DFT results

When NaAlO2 (space group P41212) is calculated with r2SCAN, the net spin moment is 0.00 Bohr magnetons per atom.